r2SCAN meta-GGA gives Y at the coincidence boundary between Mo (110) and TiN (001) (one solute atom per 0.84 nm², matched at 12:10 surface cells, rotated by 26.2°, TiN strained by -1.9% and -4.1%) (remark: this method missed its lab check; an idealized interface, with no sites tried inside the TiN; the fracture surfaces are metastable) a ΔW$_{sep}$ per solute atom (Rice-Wang), solute on the TiN fracture surface, negative for embrittlement of 1.88 eV and a ΔW$_{sep}$ (solute on the TiN fracture surface) of 0.36 J/m^2. r²SCAN+rVV10 predicts that P at the coherent Cu(111)/bilayer h-BN interface (one solute atom per 0.66 nm², matched at 1:1 surface cells, rotated by 0°, BN strained by 0.7% and 0.7%) (remark: the same calculation in r2SCAN missed its lab check; an idealized interface, with no sites tried inside the BN; includes a transfer of charge that parted faces wouldn't have) has a ΔW$_{sep}$ per solute atom (Rice-Wang), solute on the BN fracture surface, negative for embrittlement of 4.45 eV and a ΔW$_{sep}$ (solute on the BN fracture surface) of 1.08 J/m^2. DFT (PBEsol) gives interstitial C at the Si-terminated CoSi$_{2}$(111)/N-terminated WC-type TaN(0001) coincidence interface (one solute atom per 0.86 nm², matched at 7:12 surface cells, rotated by 10.9°, TaN strained by -2.2% and -2.2%) (remark: the same calculation in r2SCAN missed its lab check; an idealized interface, with no sites tried inside the TaN; it's nearly two separate defects in one place; a lower structure may exist; the clean interface may be only metastable; a lower, rearranged form isn't counted; the conductor would break within itself first; the fracture surfaces are metastable) a ΔW$_{sep}$ per solute atom (Rice-Wang), solute on the CoSi$_{2}$ fracture surface, negative for embrittlement of 1.31 eV. DFT (PBEsol) predicts that Mg-for-Ir substitution at the Σ5 (310)[001] symmetric tilt grain boundary in IrAl of CsCl type (one solute atom per 0.85 nm²) (remark: not checked against measurements) has a solute-induced change in the work of separation per solute atom in the Rice-Wang model, lowest-energy site on either fracture surface (negative = embrittling) of -1.45 eV.